Crystal  Functional  Remark  0 K thermochemical limit for the reaction [eV]
gas-phase dissociative ionization e⁻ + InMe2 → InMe⁺ + CH3 + 2 e⁻  r²SCAN-D4//ωB97X-D3(BJ)  not checked against measurements  8.32
process IrO2Cl(g) + e⁻ → IrO2(g) + Cl⁺(g) + 2e⁻  ωB97M-V//ωB97X-D3(BJ)  not checked against measurements  16.31
gas-phase dissociative electron attachment e⁻ + PCl2(NEt2) → PCl(NEt2)⁻ + Cl  r²SCAN-D4//ωB97X-D3(BJ)  not checked against measurements  2.34
gas-phase dissociative electron attachment e⁻ + AlCl(NHMe) → AlCl + NHMe⁻  B2GP-PLYP-D3(BJ)//ωB97X-D3(BJ)  not checked against measurements  1.85
gas-phase dissociative electron attachment e⁻ + CoCp(CO)(NH3) → Co(CO)(NH3) + Cp⁻  PBE0-D3(BJ)//ωB97X-D3(BJ)  not checked against measurements; the double hybrid and the other functionals disagree; a ground state's spin is unsure  1.07
gas-phase dissociative ionization e⁻ + AsH2(NMe2) → AsH2⁺ + NMe2 + 2 e⁻  B2GP-PLYP-D3(BJ)//ωB97X-D3(BJ)  not checked against measurements  11.63
the gas-phase dissociative ionization e⁻ + TaCl3(NEtMe) → TaCl2(NEtMe) + Cl⁺ + 2 e⁻  r²SCAN-D4//ωB97X-D3(BJ)  not checked against measurements; a ground state's spin is unsure  17.75
electron-impact dissociative attachment of SiOI2 gas forming SiOI and I⁻  r²SCAN-D4//ωB97X-D3(BJ)  not checked against measurements  -0.35